Computed values

[r²SCAN+rVV10] Cu2Ti8Se16I (R3m): modulus of rigidity (G) = 12 GPa, elastic modulus (E) = 33 GPa
[HSE] Na2BeI4 (I-42m): calculated Eg^dir = 5.05 eV
[r²SCAN+rVV10] Ac3P2S (Immm), (001) surface: E_vac − EF = 1.97 eV
[r²SCAN] LaScGe (I4/mmm): density = 5.45 g/cm³, formation energy with respect to competing phases = -39 meV per atom, DOS at the Fermi level = 0.51 per eV per atom